| crystal | system | method | remark | length of the new Cl-Mo bond in the product [Å] | length of the new Nb-O bond in the product [Å] |
|---|---|---|---|---|---|
| clean α-MoO3(010) | ligand transfer O* + NbCl5 → O-NbCl4* + Cl*, which hands Cl to a top Mo atom (originally bonded to 6 O), A = 1.29 nm² per surface cell | r2SCAN+rVV10 | the slab may be too thin | 2.34 | 2.04 |